According to optB88-vdW, Ca3RhGa3Ge2 (P-62m) (remark: doubtful: it includes the strain energy of another functional's geometry) has a formation energy from the elements of -0.68 eV/atom.

At the PBEsol level, CaYS2 (C2/m) shows an average DOS within approximately ±0.4 eV of the Fermi level of 0.336 states/eV per atom, a Hill shear modulus of 52.14 GPa, a VRH Young's modulus of 128.6 GPa, a νH of 0.234, a speed of sound (longitudinal, polycrystalline) of 6.282 km s⁻¹ and a transverse sound velocity vt of the polycrystalline aggregate of 3.704 km s⁻¹.

According to r2SCAN, the Mo_Si defect in monoclinic Cu2SiS3 (1/6 substitution) (remark: doubtful) has a maximum spin magnetic moment on a single atom of 1.192 Bohr magnetons.

At the TM level, the Y_Sr defect (site 3 of 3) in Sr3Sc4O9 (R3) (1/6 substitution) (remark: doubtful: it includes the strain energy of another functional's geometry) shows a substitution energy E_sub of 0.17 eV.